Calculated properties

Se$_{2}$S$_{7}$ (space group P3$_{1}$)
functional: HSE06
calculated lowest direct bandgap: 3.02 eV

Ca2PtSi (space group Cmcm)
functional: r2SCAN
volume per atom: 21.9 Å3/atom